Calculated properties

| formula | symmetry | system | theory | remark | result |
|---|---|---|---|---|---|
| V2FeB2 | P4/mbm | - | r²SCAN | - | volume per atom 9.4 Å^3/atom |
| SrI2 | Fm-3m | - | HSE06 | - | calculated energy gap 4.06 eV |
| Mn-Al compound Mn₂Al₉ | Amm2 | - | r²SCAN | - | volume per atom 14.9 Å^3/atom |
| B₄CN₄ | R3̄c | - | r2SCAN+rVV10 | - | net magnetization 0.00 μB per atom |
| Nb2OTe2 | P-1 | - | r2SCAN+rVV10 | - | volume per atom 22.6 Å^3/atom |
| iron nickel boride Fe₃NiB₂ | Fmm2 | - | r²SCAN | - | max. atomic moment 2.56 μB; saturation magnetization 1.60 T; absolute value of the spin polarization at EF 43 %; E(lowest non-FM order) − E(FM) 121.3 meV per magnetic atom |
| MgAs₂O₆ | P3̄1m | - | r2SCAN+U | - | incompressibility 152 GPa |
| AlMn₄B₅O₁₂Te | I4̄ | - | r2SCAN+U | - | volume per atom 11.4 Å^3/atom |
| calcium magnesium iron oxide Ca₄MgFe₈O₁₇ | C2 | - | r2SCAN+U | - | calculated energy gap 1.65 eV |
| palladium gallium sulfide PdGaS₃ | Pnma | - | r2SCAN+rVV10 | - | formation energy from the elements -0.56 eV/atom |
| vanadium molybdenum nitride VMo₄N₆ | P6₃22 | - | r²SCAN | - | formation energy from the elements -0.65 eV/atom |
| NaCl-type caesium fluoride | - | - | diffusion Monte Carlo on cohesion (with LDA's fixed nodes, against r2SCAN) | - | diffusion Monte Carlo correction to the cohesive energy 0.03 eV/atom |
| NaBaGeTaO₆ | F4̄3m | (110) surface plane | r²SCAN | - | ionization potential (IP) 6.40 eV |
| titanium nickel silicide TiNi₆Si | P4/mmm | - | the RPA on formation and cohesion (on r2SCAN's orbitals) | from hcp Ti | formation energy E_f at the RPA level -0.39 eV/atom |
| yttrium nickel hafnium nitride Y₃NiHfN₅ | R3m | - | r²SCAN | - | net magnetization 0.00 μB per atom |
| YAgTa2Te6 | P-1 | - | r2SCAN+rVV10 | - | density 7.73 g/cm3; energy relative to competing phases 39 meV per atom; DOS at EF 0.33 per eV per atom |
| Y-Fe-Co compound Y₂Fe₁₄Co₃ | R3̄m | (011̄2) surface plane | r²SCAN | - | E_surf 2.21 J/m² |
| copper molybdenum sulfide Cu₂Mo₂S₅ | P2₁/c | - | r2SCAN+rVV10 | - | volume per atom 17.2 Å^3/atom |
| Nb-W-Co compound NbWCo₂ | P1̄ | - | r²SCAN | - | density 11.62 g/cm3; energy relative to competing phases 43 meV per atom; cohesion energy 5.99 eV/atom; DOS at EF 0.48 per eV per atom |
| rubidium iron tetrafluoride (RbFeF₄) | Pmmn | - | r2SCAN+U | - | density 3.94 g/cm3; energy relative to competing phases -10 meV per atom |
| Ac-Fe-Al compound AcFe₄Al₈ | I4/mmm | - | r²SCAN | - | volume per atom 15.8 Å^3/atom |
| Fe3ReO8 | P1 | - | HSE06 | - | net magnetization 0.42 μB per atom |
| titanium carbide TiC₆ | R3̄m | - | r²SCAN | - | formation energy from the elements 0.13 eV/atom |
| lanthanum zirconium nitride La₃ZrN₄ | P2/c | - | r²SCAN | - | formation energy from the elements -1.61 eV/atom |